TiTaCu (P4/nmm, No. 129), at p = 3 GPa by HISS → density of states within about 0.2 eV of the Fermi level 0.759 states/eV per atom
CaRu2SiP (I4mm, No. 107), fixed SrRu2SiP cell by mBEEF → density of states within about 0.2 eV of the Fermi level 0.456 states/eV per atom